Computed values

DD-RSH-CAM run on orthorhombic ZrO2 in Pca2_1, point defect S_O, 4a site, nearest neighbours 3 Zr + 1 O, d_avg = 2.23 Å (remark: this charge state isn't settled) finished: distance from the S atom to its nearest neighbour, Zr (charge -1) = 2.40 Å, displacement of the S atom from the lattice site (charge -1) = 0.41 Å, distance from the S atom to its nearest neighbour, Zr (charge -2) = 2.41 Å, displacement of the S atom from the lattice site (charge -2) = 0.39 Å, distance from the S atom to its nearest neighbour, Zr (charge -4) = 2.42 Å, displacement of the S atom from the lattice site (charge -4) = 0.24 Å